Simulation summary

Crystal, Symmetry, Theory, Remark, Enthalpy of formation [eV per atom], experimental value
orthorhombic C4GePb4Sn, Imm2, DFT-PBE, doubtful: it includes the strain energy of another functional's geometry, 1.21, -
ZrSiO4, C2, DFT-PBE, -, -2.97, "ZrSiO4 (zircon, I41/amd): formation enthalpy -2033.4 kJ/mol (298 K)"